DFT results

- amorphous SiOCN with 11% H (modelled as Si40O40N18C10H14), reaction Si-C + HCl → Si-Cl + H-C of one molecule with one Si-C bond, at one 2.02 Å bond picked as typical, with the attacked Si bonded to 2 O and 2 C, and the leaving C to 4 Si at angles of 100°, 110° and 122° to the bond: r2SCAN+rVV10 (remark: the glass is a bond-switching model) zero-point correction to the energy of the molecule beside the bond before it reacts (relative to the free gas and the empty glass) 0.05 eV